Computed values

When migration of the helium interstitial in Ti2N (space group P42/mnm) (along the fastest direction [001], He pressure of 1 bar, assuming a dilute solution and no compound formation) is calculated with r²SCAN+rVV10 + harmonic transition-state theory on rescaled r²SCAN geometries and vibrations (remark: not checked against measurements; in at least one functional the barrier is too small to resolve; rough, as the barrier is comparable to kT), the log10 permeability in atoms/(m·s) at 100 °C is -26.7, the log10 permeability in atoms/(m·s) at 400 °C is -7.6 and the log10 permeability in atoms/(m·s) at 800 °C is 1.2.
We ran r²SCAN+rVV10 + harmonic transition-state theory on rescaled r²SCAN geometries and vibrations on migration of the fluorine interstitial in AlTa2C (space group P63/mmc) (fastest direction, in the (001) plane, at 1 bar F2, assuming a dilute solution and no compound formation) (remark: not checked against measurements; one saddle of the network is mostly a move of host atoms, with an assumed prefactor; beyond the dilute limit, so only a formal value) and found that its log10 permeability in atoms/(m·s) at 100 °C is 30.0, its log10 permeability in atoms/(m·s) at 400 °C is 24.7 and its log10 permeability in atoms/(m·s) at 800 °C is 22.3.